{"formula": "Y4O4TeSe", "sg": "Cmmm, #65", "xc": "MACE-MPA-0 (machine-learned potential)", "remark": "doubtful: the cell and its end members may not have kept one structure", "alloy formation enthalpy from the I4/mmm parent compounds Y2O2Te and Y2O2Se [meV/atom]": 6.128}